DFT results

Task: estimate the DD-RSH-CAM result for GeS$_{2}$ (#122) ((100) in-plane biaxial strain of +1%).
Answer: calculated smallest direct gap 4.537 eV